vdW-DF-cx gives SnPtS4 [P2/m] a mean electron mass of 0.48 electron masses. PW91 predicts that Al6As2PSb3 [Cm] (remark: doubtful: it includes the strain energy of another functional's geometry) has an energy of formation of -0.35 eV per atom. rev-vdW-DF2 predicts that an isolated sheet of In₂ClBr [#38] (thickness 1 layer) has a mean distance to the nearest neighbour of 2.927 Å, a height between the outermost atoms of 3.531 Å and a lattice constant a of 4.464 Å. PET-OMAD-S (machine-learned potential) gives In₃ZrHf₂C₆ [#10] a volume of 13.0 Å³ per atom. vdW-DF2 gives the (0 0 1) facet of guanajuatite (Bi₂Se₃) (22.9 Å slab) (remark: doubtful: it includes the strain energy of another functional's geometry) a surface energy of 0.29 J/m². PW91 predicts that CuNiIrRu [#25] has a density of states within about 0.2 eV of the Fermi level of 1.012 states/eV per atom and a mean Fermi velocity of 3.013 10⁵ m/s. r2SCAN gives Mo₃CP₂(101̄0) surface [#155] (9.4 Å slab) a density of states within about 0.2 eV of the Fermi level of 0.493 states/eV per atom. PBE predicts that the (0001) surface of 4H-Ge [P63/mmc] (19.7 Å film, hydrogen-capped) has an ionization potential of 4.21 eV. PBE gives a (11-20) film of NaBiS2 (about 8 Å thick ({110} on the underlying cubic axes)) a computed band gap of 1.81 eV. HSE06@PBE predicts that B₂NP(112̄0) surface [#156] (7.2 Å slab) has a computed band gap of 1.82 eV. PBE gives Zn₂Li₂PAs [#160] a lattice constant a of 4.146 Å, a lattice constant c of 20.30 Å, a density of 4.129 g/cm³, a mean distance to the nearest neighbour of 2.513 Å and a shortest distance between two atoms of 2.484 Å. PBE predicts that GaZn₂Ni₃(1 1 0) surface [#123] (3.9 Å slab) has a computed band gap of 0.00 eV. r²SCAN+D3(BJ) gives the (110) surface of Li2ClF [P4/mmm] (9.5 Å film) (remark: doubtful: it includes the strain energy of another functional's geometry) a surface energy of 0.08 J/m². rev-vdW-DF2 predicts that a sheet of CdCl2 [R-3m] (3 layers) has a cleavage energy of 0.20 J/m². PBE predicts that the (110) surface of In6Sn [C2/m] (9.7 Å film) has a density of states within about 0.2 eV of the Fermi level of 0.414 states/eV per atom. PBEsol gives a neutral Cu antisite on the In site (Cu_In) in delafossite InCuO₂ (28-atom supercell, elemental reference states) a defect formation energy of 2.96 eV.